First-principles data

r²SCAN predicts that BaCu2InSn (I-4m2) has a resistivity times mean free path, ρλ (along c) of 25.40 10⁻¹⁶ Ω m².
PBEsol predicts that tetragonal ZnAu2Hf (P4/mmm) has a resistivity times mean free path, ρλ (along c) of 14.71 10⁻¹⁶ Ω m².